We ran r2SCAN on a 4H-SiC crystal grown at 2200 °C (anion share 1) with Al incorporated at 10^16 cm⁻³ and found that its log10 of the holes per cm³ is 15.93, its acceptor level is 0.160 eV and its supersaturation is -2.98 eV.
When beryllium-doped BAs with a dopant concentration of 10^19.62 cm⁻³, grown at 900 °C and anion share 0.6 is calculated with HSE (25% exact exchange, 33% in cubic BN), the acceptor level is 0.0488 eV.
We ran r²SCAN on the Ba-Pd-Ga compound BaPd₃Ga₂ (P6/mmm) and found that its energy of formation is -0.77 eV per atom.
When ScBeCH (P3m1) is calculated with r²SCAN, the density is 3.49 g/cm³, the energy above competing phases is 47 meV/atom, the cohesive energy is 4.97 eV/atom and the states at Fermi level is 0.01 per eV per atom.
When a (041) slab of Ca₂InN (calcium indium nitride) (Cmcm) is calculated with r2SCAN+rVV10, the surface energy is 0.96 J/m².
We ran PBEsol on SiO2: α-quartz with 3 C and 1 H added, and 3 Si removed, in charge state +1, structure f3069e and found that its energy from the start is -0.21 eV.
When the GaIn₃As₄-on-In₂AsSb stack (In₂AsSb strain +0.5%, cation-first sequence) is calculated with PBEsol, the size of the barrier's strain is 5.92 %.
We ran r²SCAN on the (10-11) surface of SnMo6S8 (R-3) and found that its surface energy is 0.41 J/m².
We ran r²SCAN on ThCo2Si2 (I4/mmm) and found that its volume is 15.7 Å³ per atom.
When Cd₂PI (I-42d) is calculated with HSE06, the computed band gap is 2.02 eV.
When Rb₂UO₄ (rubidium uranium oxide) (I4/mmm) is calculated with r²SCAN, the energy of formation is -2.84 eV per atom. When it is measured, the formation enthalpy is -452 kcal/mol (298 K, solution-reaction calorimetry).
We ran r²SCAN on C15 YNi₂ and found that its net moment is 0.00 μB per atom.